Calculated properties

Calculations on a surface Al atom (bonded to F and 3 N; 1.7 Å below the adsorbate-free surface's top heavy atom; one of 2 alike) beside reacted GaMe3 (split into C2H6Ga (on Al and F) and CH3 (on Al)) on AlN(0001), with three F for every four top Al atoms (coverage 1.00 per nm²) with HSE06 ΔSCF on r2SCAN+rVV10 geometries (remark: its lab check passed, but had no case like this; the slab has an unscreened polarization field; the slab's own field lowers the top's lines by roughly 0.55 eV against the substrate's; other products may be lower) yield an E$_B$(Al 2p3/2) − E$_B$(substrate Al 2p3/2) of -0.52 eV.